A15 V3Si in Pm-3n, neutral V vacancy, 32-atom cell
functional: r²SCAN
remark: doubtful
density of states within about 0.4 eV of the Fermi level: 0.987 states/eV per atom

tetragonal Bi2O2Te in I4/mmm
functional: LDA
density of states within about 0.4 eV of the Fermi level: 0.055 states/eV per atom

cubic BaHg in Pm-3m, neutral Hg monovacancy, supercell size: 32 atoms
functional: PBE
density of states within about 0.4 eV of the Fermi level: 0.837 states/eV per atom

NbWC in P4/nmm, Ta substituting for Nb, 1 in 8
functional: PBEsol
density of states within about 0.4 eV of the Fermi level: 0.494 states/eV per atom

NaPd3O4 in Pm-3n, neutral Na-on-Pd antisite, 32-atom cell
functional: PBEsol
remark: doubtful
density of states within about 0.4 eV of the Fermi level: 0.535 states/eV per atom

monoclinic Mo3ReS4Te4 in Pm, neutral Te monovacancy (site 2 of 4), supercell size: 24 atoms
functional: PBE+D3(BJ)
density of states within about 0.4 eV of the Fermi level: 0.238 states/eV per atom

tetragonal LaRu2As2 in I4/mmm, neutral La monovacancy, supercell size: 25 atoms
functional: PBEsol
density of states within about 0.4 eV of the Fermi level: 0.466 states/eV per atom

tetragonal ordered Hf0.5Ti0.5N in P4/mmm, Ta dopant on a Hf site, 1 out of 8
functional: PBEsol
density of states within about 0.4 eV of the Fermi level: 0.385 states/eV per atom